At the r²SCAN level, B_i in wadsleyite (Mg2SiO4) (remark: with the framework broken) shows an Eb of one added B atom of -5.16 eV.
At the r²SCAN level, B_i in Pt3Ge2 (Pnma) shows an Eb of one added B atom of -1.38 eV, a volume occupied by a single inserted B atom of 9.3 Å^3 and a change in total magnetic moment of the cell on adding one B atom of 0.00 μ_B.
At the r²SCAN level, B_i in Ni4ScGe2 (P4_2/mnm) shows an Eb of one added B atom of -0.84 eV, a volume occupied by a single inserted B atom of 11.3 Å^3 and a change in total magnetic moment of the cell on adding one B atom of 0.00 μ_B.
At the r²SCAN level, interstitial B in W2C (Pbcn) shows an Eb of one added B atom of -1.07 eV, a volume occupied by a single inserted B atom of 6.2 Å^3 and a change in total magnetic moment of the cell on adding one B atom of 0.00 μ_B.
According to r²SCAN, B_i in Zr2YN3 (I4/mmm) has an Eb of one added B atom of -3.41 eV, a volume occupied by a single inserted B atom of 14.9 Å^3 and a change in total magnetic moment of the cell on adding one B atom of 0.00 μ_B.
According to r²SCAN, interstitial B in Zr5O2N (C2/c) has an Eb of one added B atom of 0.62 eV, a volume occupied by a single inserted B atom of 6.0 Å^3 and a change in total magnetic moment of the cell on adding one B atom of 0.00 μ_B.
According to r²SCAN, B_i in B20 CoSi has an Eb of one added B atom of -3.08 eV, a volume occupied by a single inserted B atom of 8.3 Å^3 and a change in total magnetic moment of the cell on adding one B atom of 0.00 μ_B.
At the r2SCAN+rVV10 level, B_i in Mg3Te2Se (Cc) shows an Eb of one added B atom of -4.41 eV, a volume occupied by a single inserted B atom of -1.5 Å^3 and a change in total magnetic moment of the cell on adding one B atom of 1 μ_B.
At the r²SCAN level, B_i in In9Ag17 (Cm) shows an Eb of one added B atom of -2.59 eV, a volume occupied by a single inserted B atom of 16.6 Å^3 and a change in total magnetic moment of the cell on adding one B atom of 0.00 μ_B.
At the r2SCAN+rVV10 level, B_i in HgSb2 (P-3m1) (remark: sensitive to the k-mesh) shows an Eb of one added B atom of -1.76 eV.
At the r²SCAN level, interstitial B in Fe2Pt (I41/amd) shows an Eb of one added B atom of -0.62 eV, a volume occupied by a single inserted B atom of 3.6 Å^3 and a change in total magnetic moment of the cell on adding one B atom of -2.09 μ_B.
According to r²SCAN, interstitial B in Zr2TiN2 (C2/m) has an Eb of one added B atom of 0.01 eV, a volume occupied by a single inserted B atom of 6.4 Å^3 and a change in total magnetic moment of the cell on adding one B atom of 0.00 μ_B.
At the r²SCAN level, interstitial B in antifluorite Mg2Ge (Fm-3m) (remark: may include the filling of a band) shows an Eb of one added B atom of -3.60 eV.
At the r²SCAN level, B_i in TaLiO2 (P6_3/mmc) (remark: with one O atom pushed out of its site) shows an Eb of one added B atom of -4.71 eV and a volume occupied by a single inserted B atom of 18.0 Å^3.
According to r²SCAN, B_i in Co2Mn (P-3m1) has an Eb of one added B atom of -0.86 eV, a volume occupied by a single inserted B atom of 8.7 Å^3 and a change in total magnetic moment of the cell on adding one B atom of -0.74 μ_B.
At the r²SCAN level, B_i in Al10Pd2La (Fmmm) shows an Eb of one added B atom of -0.93 eV, a volume occupied by a single inserted B atom of 8.8 Å^3 and a change in total magnetic moment of the cell on adding one B atom of 0.00 μ_B.